Calculated properties

Crystal; Space group; Case; Method; Result
trigonal Sn2AgNi; P-3m1; -; DFT-r2SCAN; cell volume per atom 19.8 Å³ per atom
Nb3Au; Pm-3n; (210) surface; r2SCAN+rVV10; E_vac − EF 4.28 eV